one Ag atom on a free-standing 1H-TaS2 sheet with an O impurity on one S site of the upper surface by r2SCAN+rVV10 on rev-vdW-DF2 geometries (remark: this method missed its lab check; noisy, as this method makes the sheet falsely magnetic) -> −ΔE_ads at the most stable site, relative to the free atom 2.27 eV, E_TS − E_free atom for penetration through the sheet 1.81 eV, energy at the global minimum site vs. adatom on the pristine sheet -0.20 eV, transition-state energy of through-layer migration, adatom on the pristine layer as reference 3.88 eV
Pt adatom on a free-standing 1T-PtS2 monolayer with a nearest-neighbour S divacancy across the layer, one vacancy in the top and one in the bottom face by RPBE on r2SCAN+rVV10 geometries (remark: the same calculation in r2SCAN+rVV10 missed its lab check; the empty opening is metastable) -> −ΔE_ads at the most stable site, relative to the free atom 4.44 eV, E_TS − E_free atom for penetration through the sheet -2.25 eV, energy at the global minimum site vs. adatom on the pristine sheet -1.92 eV, transition-state energy of through-layer migration, adatom on the pristine layer as reference 0.28 eV
NiAl (nickel monoaluminide) (Pm-3m), N-O pair (both atoms off-center substitutionals on Ni sites), CsCl structure, supercell of 108 sites, d(N–O) = 2.65 Å, site-to-site distance 4.05 Å, 2 shared host neighbours, N coordination 4 Al + 1 Ni, O coordination 4 Al + 1 Ni by PBEsol on rescaled r2SCAN geometries (remark: not checked against measurements; may include binding to the vacancies beside the guests; the interaction reaches far, so further shells and periodic images may matter) -> pair binding energy (positive when binding is favorable) 0.442 eV
single Nb atom on freestanding 1H-phase MoSe2 monolayer with two Se vacancies on opposite faces at nearest sites by HSE06+rVV10 on r2SCAN+rVV10 geometries (remark: the same calculation in r2SCAN+rVV10 missed its lab check) -> −ΔE_ads at the most stable site, relative to the free atom 5.92 eV, E_TS − E_free atom for penetration through the sheet -3.89 eV, energy at the global minimum site vs. adatom on the pristine sheet -3.65 eV, transition-state energy of through-layer migration, adatom on the pristine layer as reference -1.62 eV
one Sb atom on free-standing graphene with a single C vacancy by HSE06+rVV10 on r2SCAN+rVV10 geometries (remark: the same calculation in r2SCAN+rVV10 missed its lab check) -> −ΔE_ads at the most stable site, relative to the free atom 5.39 eV, E_TS − E_free atom for penetration through the sheet 0.19 eV, energy at the global minimum site vs. adatom on the pristine sheet -5.20 eV, transition-state energy of through-layer migration, adatom on the pristine layer as reference 0.38 eV
single Ir adatom on suspended single-layer 1H-MoS2 containing one S vacancy in its upper face, at 6% biaxial tension by RPBE on r2SCAN+rVV10 geometries (remark: the same calculation in r2SCAN+rVV10 missed its lab check) -> −ΔE_ads at the most stable site, relative to the free atom 5.43 eV, E_TS − E_free atom for penetration through the sheet -3.90 eV
Ir (single atom) / free-standing pristine 1L 1T-HfS2 by HSE06+rVV10 on r2SCAN+rVV10 geometries (remark: the same calculation in r2SCAN+rVV10 missed its lab check) -> −ΔE_ads at the most stable site, relative to the free atom 4.78 eV
one In atom on free-standing monolayer 1H-MoS2 with a 21.8° tilt boundary of pentagons and heptagons, with Mo-Mo bonds by r2SCAN+rVV10 (remark: this method missed its lab check) -> −ΔE_ads at the most stable site, relative to the free atom 2.87 eV, E_TS − E_free atom for penetration through the sheet 0.20 eV, energy relative to bulk In at its deepest site -0.23 eV, transition-state energy of through-layer migration, bulk indium as reference 2.84 eV, energy at the global minimum site vs. adatom on the pristine sheet -1.47 eV, transition-state energy of through-layer migration, adatom on the pristine layer as reference 1.60 eV
Re adatom on a free-standing 1T-HfS2 monolayer with a nearest-neighbour S divacancy across the layer, one vacancy in the top and one in the bottom face by HSE06+rVV10 on r2SCAN+rVV10 geometries (remark: the same calculation in r2SCAN+rVV10 missed its lab check; a second code binds it more weakly) -> −ΔE_ads at the most stable site, relative to the free atom 5.44 eV, E_TS − E_free atom for penetration through the sheet -3.90 eV
Al single atom on pristine 1H-phase TaS2 monolayer, free-standing by rev-vdW-DF2 (remark: the same calculation in r2SCAN+rVV10 missed its lab check) -> −ΔE_ads at the most stable site, relative to the free atom 3.43 eV, E_TS − E_free atom for penetration through the sheet -0.11 eV, energy relative to bulk Al at its deepest site -0.09 eV, transition-state energy of through-layer migration, bulk aluminum as reference 3.24 eV
W single atom + V_S(top) in free-standing 1H-NbS2 monolayer by RPBE on rev-vdW-DF2 geometries (remark: the same calculation in r2SCAN+rVV10 missed its lab check; a lower state that displaces an atom of the sheet isn't counted) -> −ΔE_ads at the most stable site, relative to the free atom 5.38 eV, energy at the global minimum site vs. adatom on the pristine sheet 0.89 eV
one Mo atom on free-standing monolayer 1H-MoSe2 with a vacancy of one Mo and all its six Se neighbours by HSE06+rVV10 on r2SCAN+rVV10 geometries (remark: the same calculation in r2SCAN+rVV10 missed its lab check; the empty opening is metastable) -> −ΔE_ads at the most stable site, relative to the free atom 6.43 eV, E_TS − E_free atom for penetration through the sheet -5.29 eV, energy at the global minimum site vs. adatom on the pristine sheet -5.41 eV, transition-state energy of through-layer migration, adatom on the pristine layer as reference -4.28 eV
Al (aluminium) (Fm-3m), Ti_Al + B_i defect complex, cell with 108 lattice sites, defect–defect distance 3.18 Å, 3 bridging host atoms, B 6-fold coordinated to Al by PBEsol on rescaled r2SCAN geometries (remark: not checked against measurements; takes r2SCAN's k-mesh correction, which is too large for this functional; the interaction reaches far, so further shells and periodic images may matter) -> pair binding energy (positive when binding is favorable) -0.235 eV
one Pt atom on free-standing monolayer 1H-NbS2 with one S vacancy in the upper face by RPBE on rev-vdW-DF2 geometries (remark: the same calculation in r2SCAN+rVV10 missed its lab check) -> −ΔE_ads at the most stable site, relative to the free atom 4.66 eV, E_TS − E_free atom for penetration through the sheet -2.51 eV, energy at the global minimum site vs. adatom on the pristine sheet -1.38 eV, transition-state energy of through-layer migration, adatom on the pristine layer as reference 0.78 eV
one rhenium atom on a free-standing graphene sheet with a 21.8° tilt boundary of 5- and 7-membered carbon rings by rev-vdW-DF2 on r2SCAN+rVV10 geometries (remark: the same calculation in r2SCAN+rVV10 missed its lab check; a second code binds it more weakly) -> −ΔE_ads at the most stable site, relative to the free atom 0.38 eV, E_TS − E_free atom for penetration through the sheet 1.76 eV
Pt single atom + V_Se(top) in free-standing 1H-WSe2 monolayer by RPBE on r2SCAN+rVV10 geometries (remark: the same calculation in r2SCAN+rVV10 missed its lab check) -> −ΔE_ads at the most stable site, relative to the free atom 4.77 eV, E_TS − E_free atom for penetration through the sheet 0.47 eV, energy at the global minimum site vs. adatom on the pristine sheet -3.03 eV, transition-state energy of through-layer migration, adatom on the pristine layer as reference 2.20 eV
Au adatom on free-standing 1H-TaS2 monolayer with a Ta monovacancy by rev-vdW-DF2 (remark: the same calculation in r2SCAN+rVV10 missed its lab check) -> −ΔE_ads at the most stable site, relative to the free atom 4.68 eV, E_TS − E_free atom for penetration through the sheet -3.23 eV, energy relative to bulk Au at its deepest site -1.32 eV, transition-state energy of through-layer migration, bulk gold as reference 0.13 eV, energy at the global minimum site vs. adatom on the pristine sheet -2.91 eV, transition-state energy of through-layer migration, adatom on the pristine layer as reference -1.46 eV
Ir (iridium) (Fm-3m), Al_Ir + H_i defect complex, 108-atom host supercell by r2SCAN (remark: not checked against measurements) -> binding energy (most stable structure identified, positive for attraction and negative for repulsion) 0.064 eV
Cu (copper) (Fm-3m), Ni_Cu + O_i defect complex, cell with 108 lattice sites, defect–defect distance 1.87 Å, 4 bridging host atoms, O 5-fold coordinated to Cu by RPBE on rescaled r2SCAN geometries (remark: not checked against measurements) -> pair binding energy (positive when binding is favorable) 0.052 eV
Sb adatom on free-standing 1H-WS2 monolayer with a W monovacancy by r2SCAN+rVV10 (remark: this method missed its lab check) -> −ΔE_ads at the most stable site, relative to the free atom 3.68 eV, E_TS − E_free atom for penetration through the sheet -1.17 eV, energy relative to bulk Sb at its deepest site -0.89 eV, transition-state energy of through-layer migration, bulk antimony as reference 1.62 eV, energy at the global minimum site vs. adatom on the pristine sheet -3.45 eV, transition-state energy of through-layer migration, adatom on the pristine layer as reference -0.93 eV
one Li atom on free-standing pristine monolayer 1T-SnS2 by RPBE on r2SCAN+rVV10 geometries (remark: the same calculation in r2SCAN+rVV10 missed its lab check) -> −ΔE_ads at the most stable site, relative to the free atom 2.50 eV, E_TS − E_free atom for penetration through the sheet 0.11 eV
one Pt atom on free-standing pristine graphene, at 2% biaxial tension by rev-vdW-DF2 on r2SCAN+rVV10 geometries (remark: the same calculation in r2SCAN+rVV10 missed its lab check) -> −ΔE_ads at the most stable site, relative to the free atom 1.97 eV, E_TS − E_free atom for penetration through the sheet 6.71 eV
Sb adatom on free-standing 1H-MoSe2 monolayer with a MoSe_6 vacancy, one Mo removed with all six nearest Se by RPBE on r2SCAN+rVV10 geometries (remark: the same calculation in r2SCAN+rVV10 missed its lab check; the empty opening is metastable) -> −ΔE_ads at the most stable site, relative to the free atom 5.68 eV, energy at the global minimum site vs. adatom on the pristine sheet -5.75 eV
single Mn atom on freestanding 1H-phase MoTe2 monolayer with two Te vacancies on opposite faces at nearest sites by HSE06+rVV10 on r2SCAN+rVV10 geometries (remark: the same calculation in r2SCAN+rVV10 missed its lab check) -> −ΔE_ads at the most stable site, relative to the free atom 2.73 eV, E_TS − E_free atom for penetration through the sheet -1.70 eV, energy at the global minimum site vs. adatom on the pristine sheet -2.02 eV, transition-state energy of through-layer migration, adatom on the pristine layer as reference -0.99 eV